SevenNet-0 (machine-learned potential) gives Pd6Se (R-3m) an energy of formation of -0.03 eV/atom.